Computed values

With r²SCAN+rVV10, we obtain for a 6-atom W cluster on bare β-Si$_{3}$N$_{4}$(0001) (unreacted with the surface) (remark: this method missed its lab check; rests on an intact structure that is metastable against reacting with the surface; the surface is metastable, as it has a lower form; the flat form isn't level) an energy of the heaped or upright form less the flat-lying form of -0.47 eV. Calculations on CH$_{3}$C(CH$_{2}$)NC(CH$_{3}$)N(a) → CH$_{3}$C(CH$_{2}$)N(a) + CH$_{3}$CN(a) on the copper (111) surface with harmonic transition-state theory on r²SCAN+rVV10//rev-vdW-DF2 (remark: the same calculation in rev-vdW-DF2 missed its lab check on barriers) yield a log10 of the forward rate constant in s⁻¹ (200 °C) of 3.0, a log10 of the forward rate constant in s⁻¹ (300 °C) of 4.9, a log10 of the forward rate constant in s⁻¹ (400 °C) of 6.2 and a log10 of the backward rate constant in s⁻¹ (300 °C, per site at unit coverages) of 7.7.